Simulation summary

We ran HISS on a nitrogen dangling bond with two Al neighbours and one Ga neighbour plus an added F atom, near the interface of SiO2 grown on the polar faces of Al0.25Ga0.75N (SiO2/Al0.25Ga0.75N interface 2, nitrogen-polar (000-1) orientation of the Al0.25Ga0.75N, 1.0 Å into the Al0.25Ga0.75N) (remark: one site in one model; a lower structure may be missing; the passivant doesn't stay bonded at the defect; the defect moves or rebonds away from this site; the same calculation in HSE06 missed its lab check) and found that its transition level above valence band of Al0.25Ga0.75N (0/-1) is 2.11 eV and its transition level above valence band of Al0.25Ga0.75N (-1/-2) is 2.77 eV.
When a near-interface H_i at the Al0.25Ga0.75N(0001)/Al2O3 interface (5.0 Å into the Al0.25Ga0.75N from interface 2, the N face, (000-1), of Al0.25Ga0.75N against Al2O3, bonded to 1 N at charge +1, bonded to 1 Al + 2 Ga at charge -1) is calculated with TASK (remark: one site in one model; the same calculation in HSE06 missed its lab check), the transition level above valence band of Al0.25Ga0.75N (+1/-1) is 2.54 eV.
We ran hybrid DFT (HSE06) on a substitutional Se at the N dangling-bond site (two Si neighbours) close to the Si3N4/Al0.25Ga0.75N polar-face interfaces (1.8 Å inside the a-Si3N4 layer, measured from interface 2 with the N-face (000-1) of Al0.25Ga0.75N) (remark: one site in one model; the glass itself may hold the carrier; this method missed its lab check) and found that its transition level above valence band of Al0.25Ga0.75N (+2/+1) is 0.67 eV.